Simulation summary

With r2SCAN, we obtain for a neutral Si vacancy in Ge3SiO8 (C2/m) (48-atom cell) a net spin magnetic moment per cell of 4 μB and a maximum site-projected spin moment of 0.643 μB. Calculations on a neutral F vacancy in rutile MnF2 (P42/mnm) (24-atom cell) with AM05 yield a net spin magnetic moment per cell of 1 μB and a maximum site-projected spin moment of 4.129 μB. With PW91, we obtain for Si-site Sb (site 1 of 2) in GeSi2N4 (P2_1/m, #11) (doped with 25% antimony) (remark: doubtful: the moment doesn't fit the electron count, so bands are partly filled on this k-mesh) a net spin magnetic moment per cell of 0.750 μB and a maximum site-projected spin moment of 0.206 μB. With PBEsol+D3(BJ), we obtain for a neutral Be vacancy defect in BeMg2S2Se (P3m1, #156) (24-site supercell) a net spin magnetic moment per cell of 1.931 μB and a maximum site-projected spin moment of 0.305 μB.